{"compound": "InMg2MoO6", "space_group": "R3", "system": "(0001)-plane biaxial strain: +2%", "method": "r²SCAN", "length of lattice vector a [Å]": 5.325, "unit cell dimension c [Å]": 13.86, "volumetric mass density [g/cm³]": 5.203, "mean nearest-neighbour distance [Å]": 2.007, "shortest Mg–neighbor distance in the first coordination shell [Å]": 2.034, "maximum first-shell bond length around magnesium [Å]": 2.228}
{"compound": "Ge2SSeSn2Te2", "space_group": "Pm", "system": "pressure: 2 GPa", "method": "HSE", "length of lattice vector a [Å]": 7.146, "unit-cell edge length b [Å]": 4.126, "unit cell dimension c [Å]": 7.400, "volumetric mass density [g/cm³]": 6.021, "mean nearest-neighbour distance [Å]": 2.768, "shortest Se–neighbor distance in the first coordination shell [Å]": 2.824}